Calculated properties

Cd1 Mg2 Te4 Zn1 in Pm, biaxially strained by +2.4% in the (001) plane / HSE06 / calculated smallest direct gap 2.134 eV